First-principles data

formula & system & theory & remark & result \\
\hline
zirconium solute at the Σ11[1-10](332) symmetrical tilt grain boundary in face-centered cubic copper & Cu substitutional site, 1.1 Å off the boundary plane, 1 solute/1.20 nm² & r2SCAN meta-GGA & this method missed its lab check & solute binding energy relative to a substitutional site in bulk Cu, negative if bound -0.71 eV \\
gallium at the coincidence-lattice interface of copper (111) with the tantalum-terminated (0001) face of WC-type TaN & Γ = 1/0.66 atoms/nm², 4:3 interface supercell, twisted by 30°, TaN lattice strained -0.6% and -0.6% & r2SCAN meta-GGA & not checked against measurements; an idealized interface, with no sites tried inside the TaN & segregation energy at the most stable site, relative to a substitutional site in bulk Cu (negative = favorable segregation) -0.24 eV \\
W at the Cu(111)/TiN(111) coincidence interface with N-terminated TiN & Γ = 1/0.66 atoms/nm², 4:3 interface supercell, twisted by 30°, TiN lattice strained -2.4% and -2.4% & r2SCAN meta-GGA & not checked against measurements; an idealized interface, with no sites tried inside the TiN; the two sides sheared, so it depends on the coverage & segregation energy at the most stable site, relative to a substitutional site in bulk Cu (negative = favorable segregation) -1.69 eV \\